1. α-cristobalite SiO₂(101) with a single-silanol density of 4.9 nm⁻², band of the bend of OH bonded to Si (mixed with the Si-O stretch of OH bonded to Si; the lower in wavenumber of 2 such; one mode per cell) at the reacting site before the step O-SiMe3* + AlMe2(OiPr) → O-AlMe(OiPr)* + SiMe4 (earlier: SiMe3(NMe2) binds at O-H and loses NMe2 as HNMe2), supercell cross-section 1.6 nm²: DFT-PBEsol (remark: not checked against measurements; rough, from few k-points) I_IR per cell (in-plane, x + y) 170 km/mol